formula	space group	system	functional	remark	result	measured
Ti<sub>2</sub>MoRu	P4/mmm	-	rev-vdW-DF2	-	density of states within about 0.2 eV of the Fermi energy 0.825 states/eV per atom; ⟨v<sub>F</sub>⟩ 4.732 10⁵ m/s	-
ZrTiFe2	P4/mmm	-	PET-OMat-S (machine-learned potential)	-	ΔH<sub>f</sub> -0.28 eV atom⁻¹	-
Sr<sub>2</sub>AlNbO<sub>6</sub>	I4/m	-	r2SCAN	doubtful	lowest optical phonon frequency at Γ (imaginary shown as negative) 58.90 cm⁻¹	-
LuNi<sub>2</sub>Ge<sub>2</sub>	Fmmm	-	SevenNet-0 (machine-learned potential)	-	atomic volume 15.8 Å³/atom	-
ordered In<sub>0.5</sub>Sc<sub>1.5</sub>NAs	P3m1	-	HSE06	doubtful	theoretical E<sub>gap</sub> 0.21 eV	-
TiTa<sub>2</sub>W<sub>3</sub>	P-3m1	-	r2SCAN	-	out-of-plane (c-axis) ρλ product 9.017 10⁻¹⁶ Ω m²	-
h-BN	-	+1.5% axial strain along [1-100] at fixed cross-section	GFN1-xTB (tight binding)	-	lowest optical phonon frequency at Γ (imaginary shown as negative) 11.33 cm⁻¹	-
TeO<sub>2</sub>	Fdd2	(001) in-plane biaxial strain of +3%, no out-of-plane cell relaxation	r2SCAN	-	nearest-neighbor distance averaged over all atoms 1.881 angstrom; shortest center-to-vertex distance in the Te coordination polyhedron 1.881 angstrom; maximum first-shell bond length around tellurium 2.164 angstrom	-
ordered Sn<sub>0.25</sub>Ge<sub>0.5</sub>Si<sub>0.25</sub>O<sub>2</sub>	Immm	-	PET-OMAD-S (machine-learned potential)	-	compression modulus 219 GPa	-
C38-type MnAlGe	-	-	LDA	-	magnetic moment per atom 0.65 μB/atom	saturation moment per atom 0.567 μB (Cu2Sb type)
ordered AuGaS<sub>0.5</sub>Se<sub>1.5</sub>	C2	-	HSEsol	-	conduction-band effective mass 0.14 m_e	-
Rh<sub>2</sub>IrAl<sub>3</sub>	P4/mmm	-	HSE06	doubtful: it includes the strain energy of another functional's geometry	ΔH<sub>f</sub> -1.30 eV atom⁻¹	-
RbAlC<sub>2</sub>O<sub>6</sub>	R-3	-	HSE06	doubtful	direction-averaged hole mass m<sub>h</sub> (harmonic mean) 4.273 m_e	-
Gd3CsNa2S6	C2/m	-	PBEsol	-	crystal density 4.575 g/cc; nearest-neighbor distance averaged over all atoms 2.814 angstrom; cell length a 7.004 angstrom; lattice constant b 12.12 angstrom; cell length c 7.574 angstrom; lattice parameter β (conventional cell) 107.9 deg	-
Ca<sub>4</sub>MgTe<sub>2</sub>S<sub>3</sub>	Imm2	-	HSE06	-	Te–neighbour distance averaged over the 6 closest atoms 3.039 angstrom	-
Cu3Al	I4/mmm	-	WC	-	density of states within about 0.2 eV of the Fermi energy 0.313 states/eV per atom; ⟨v<sub>F</sub>⟩ 9.819 10⁵ m/s	-
IrPt<sub>2</sub>Al<sub>2</sub>	P-3m1	at a pressure of 5 GPa	r2SCAN	-	lowest optical phonon frequency at Γ (imaginary shown as negative) 128.3 cm⁻¹	-
Mn5Fe	P-62m	-	HISS	-	theoretical E<sub>gap</sub> 0.00 eV	-
Au<sub>3</sub>Cu<sub>2</sub>In	P-6m2	constrained to the Au<sub>3</sub>Ag<sub>2</sub>In lattice	PBEsol	-	lowest optical phonon frequency at Γ (imaginary shown as negative) 17.02 cm⁻¹	-
Na2CuSnCl6	R3	-	HSE06	without LO-TO splitting	top zone-centre optical mode 222 cm⁻¹	-
Y<sub>2</sub>ScSi<sub>6</sub>	P6/mmm	-	PET-OMAD-S (machine-learned potential)	-	ΔH<sub>f</sub> -0.56 eV atom⁻¹	-
Pt<sub>4</sub>BP	P4/mmm	-	PBEsol	without LO-TO splitting	top zone-centre optical mode 422 cm⁻¹	-
W<sub>3</sub>VCN	Imm2	(010)-plane biaxial strain: -3%	PBEsol+DMFT	-	largest lasting magnetic moment of any d shell in the paramagnetic regime 0.126 μB; largest instantaneous d-shell moment m<sub>inst</sub> 1.771 μB; mass enhancement m*/m 1.100	-
NbCoSn	F-43m	-	PBEsol	-	Poisson's ratio (Hill) 0.291; longitudinal wave speed c<sub>L</sub> in a polycrystal 5.697 km/s; transverse wave speed c<sub>T</sub> in a polycrystalline solid 3.094 km/s; Debye temperature Θ<sub>D</sub> from the average sound velocity 399.4 K	-
Sr2PbO4-type Cd<sub>2</sub>SnO<sub>4</sub>	-	(100) in-plane biaxial strain of +2.4%, no out-of-plane cell relaxation	rev-vdW-DF2	-	theoretical lowest direct bandgap 0.419 eV	-
Mo2WRu3Ni6	C2/m	-	r2SCAN	-	lowest optical phonon frequency at Γ (imaginary shown as negative) 85.96 cm⁻¹	-
WTe<sub>2</sub>	R3m	(0001)-plane biaxial strain: -1.5%	r²SCAN+rVV10	-	energy relative to the unstrained structure 5.948 meV per atom; direction-averaged in-plane stress σ<sub>ip</sub> (positive for tension) -2.454 GPa	-
InB<sub>4</sub>P<sub>3</sub>As<sub>2</sub>	Imm2	-	r²SCAN+D4	-	ΔH<sub>f</sub> -0.13 eV atom⁻¹	-
GaSc<sub>3</sub>Se<sub>3</sub>Te<sub>3</sub>	Pm	-	rVV10	without LO-TO splitting	top zone-centre optical mode 268 cm⁻¹	-
Nb<sub>6</sub>SnBi	Pm-3	-	PBEsol	-	crystal density 9.951 g/cc; nearest-neighbor distance averaged over all atoms 2.700 angstrom; cell length a 5.286 angstrom; mean bond length between the Sn site and its 12 nearest neighbours 2.949 angstrom	-
Cu<sub>3</sub>PtCd<sub>8</sub>	Pm-3m	-	HSE06	-	atomic volume 21.1 Å³/atom	-
orthorhombic CsPbBr<sub>3</sub>	Pnma	-	HSE06	-	theoretical E<sub>gap</sub> 3.72 eV	-